First-principles data

We ran r²SCAN-L on Al2Pd (space group Fm-3m) and found that its formation energy is -0.6 eV per atom.
When SrBaLi2P2 (space group P-3m1) is calculated with DFT (PBEsol), the volume per atom is 23 Å³ per atom.